Calculated properties

r2SCAN+U predicts that Fe4MoO8 [P63mc] has a formation energy of -1.72 eV/atom.
DFT-r2SCAN gives Nb₂K₂F₁₁ [I4/mmm] a density of 2.94 g/cm³, an energy above competing phases of 95 meV/atom, a cohesive energy of 4.86 eV/atom and a states at Fermi level of 0.69 per eV per atom.
DFT-r2SCAN predicts that NaCa7 [Fm-3m] has a density of 1.47 g/cm³, an energy above competing phases of 38 meV/atom, a cohesive energy of 1.92 eV/atom and a states at Fermi level of 1.26 per eV per atom.
DFT-PBE predicts that Ag₃Sr₂Si₅ [P4̄m2] has a formation energy of -0.23 eV/atom.
DFT-r2SCAN predicts that Sn₆Ir₇Dy₄ [R3̄m] has a bulk modulus of 134 GPa.
DFT-r2SCAN predicts that CaFeO₅As [C2/c] has a largest atomic moment of 3.69 μB, a magnetisation of 0.00 T and a lead of parallel spins over the best other order of -207 meV per magnetic atom.
DFT-r2SCAN gives Ta₂Zr₆C₇ [Fm3̄m] a density of 8.32 g/cm³, an energy above competing phases of 63 meV/atom, a cohesive energy of 7.77 eV/atom and a states at Fermi level of 0.35 per eV per atom.
rev-vdW-DF2 predicts that TiAg₂Br₆ [C2/m] has a volume of 27.6 Å³/atom.